Calculated properties

Calculations on tetragonal Ba₃Zr₃In₂C₂ (P4̄m2) with r²SCAN yield an electronic DOS in a window of about ±0.2 eV centered on the Fermi energy of 0.496 states/eV per atom. Calculations on tetragonal PdPtNi₆ (P4/mmm) with optB88-vdW yield an electronic DOS in a window of about ±0.2 eV centered on the Fermi energy of 1.654 states/eV per atom, an electron spin polarization in an energy window around E_F of -70.24 % and a largest on-site spin moment of 0.725 μB. Calculations on orthorhombic FePtNi₂ (Pmmm) (+2.4% equibiaxial strain in (001), other strain components zero) with AM05 yield an electronic DOS in a window of about ±0.2 eV centered on the Fermi energy of 1.119 states/eV per atom, an average Fermi velocity of 2.552 10⁵ m/s, an electron spin polarization in an energy window around E_F of -60.65 % and a largest on-site spin moment of 2.887 μB. With DFT-LDA, we obtain for CuCdO2 (P3m1) an electronic DOS in a window of about ±0.2 eV centered on the Fermi energy of 0.733 states/eV per atom and an average Fermi velocity of 1.920 10⁵ m/s. With GGA-PBE, we obtain for rhombohedral LiIrF₆ (R3̄) an electronic DOS in a window of about ±0.2 eV centered on the Fermi energy of 0.818 states/eV per atom, an electron spin polarization in an energy window around E_F of -99.99 % and a largest on-site spin moment of 1.234 μB. Calculations on orthorhombic Y₂Re₄GaGeC₂ (Amm2) with GGA-PBEsol yield an electronic DOS in a window of about ±0.2 eV centered on the Fermi energy of 0.418 states/eV per atom. Calculations on cubic barium plumbate (Pm3̄m) with optB88-vdW (remark: doubtful) yield an electronic DOS in a window of about ±0.2 eV centered on the Fermi energy of 0.156 states/eV per atom. Calculations on CoPdSbAs (Pmm2) (+2.4% biaxial strain in the (001) plane) with WC (remark: doubtful: the k-mesh, or the interpolation on it, may be too coarse) yield an electronic DOS in a window of about ±0.2 eV centered on the Fermi energy of 0.630 states/eV per atom. With GGA-PBE, we obtain for cubic LiCa₂Al (Fm3̄m) an electronic DOS in a window of about ±0.2 eV centered on the Fermi energy of 0.634 states/eV per atom and an average Fermi velocity of 3.506 10⁵ m/s. Calculations on tetragonal PbMoO₂S (P4/mmm) with WC yield an electronic DOS in a window of about ±0.2 eV centered on the Fermi energy of 0.544 states/eV per atom. With r2SCAN+rVV10, we obtain for CoPtSn4 (P4/mmm) an electronic DOS in a window of about ±0.2 eV centered on the Fermi energy of 0.287 states/eV per atom. With GGA-PBEsol, we obtain for Hf5CN4 (R-3m) (+1% biaxial strain in the (0001) plane) an electronic DOS in a window of about ±0.2 eV centered on the Fermi energy of 0.294 states/eV per atom, a strain energy E_s of 3.534 meV per atom and an average in-plane stress (σ_xx + σ_yy)/2 (tensile > 0) of 5.064 GPa.